First-principles data

At the r2SCAN level, γ-manganese monoselenide (remark: not the ground state) shows a max. atomic spin moment ms of 4.395 μB.
According to PBE+U, Gd2Pd6Ga3Al15 [R32] has a max. atomic spin moment ms of 6.940 μB.